PET-MAD-S 1.6 (machine-learned potential) predicts that rhombohedral MgPbSSe in R3m has a min. optical phonon freq. at Γ (imag. as negative) of 68.65 1/cm.
DFT-PBE predicts that a free-standing 2D crystal of WS$_{2}$ has a unit cell dimension a of 3.186 Å and a separation of the outermost nuclei along the surface normal of 3.144 Å.
DFT-PBEsol predicts that orthorhombic BaPbZr$_{2}$O$_{6}$ in Amm2 has a computed largest energy gap near the Fermi level of 3.308 eV and a computed E$_{gap}$ (HOMO-LUMO) of 3.308 eV.
DFT-r2SCAN gives a free-standing 2D crystal of rhombohedral ordered In$_{0.5}$Ga$_{0.5}$Se in R3m (3 layers) (remark: doubtful) an ionization potential of 5.97 eV.
DFT-HSE06 predicts that N substituting for O in Ba2ZnMoO6 in Fm-3m (1 in 24) (remark: doubtful) has a total spin magnetic moment of the cell of 1 μB.
HSE06@PBE predicts that α-cristobalite SiO$_{2}$(001) in P4$_{1}$2$_{1}$2 (5.2 Å film) has an ionization potential of 9.15 eV. Measurements on SiO2 (amorphous) find an ionisation energy of 9.4 eV.
r²SCAN+D3(BJ) gives a free-standing 2D crystal of monoclinic ordered GaTe$_{0.25}$Se$_{0.75}$ in P2/m (2 layers) an E$_{vac}$ − E$_{CBM}$ of 3.96 eV.
PET-OMAD-S (machine-learned potential) predicts that the (11-20) surface of Ca2Cl3Br in P-6m2 (4.7 Å film) has a surface energy of 0.11 J m⁻².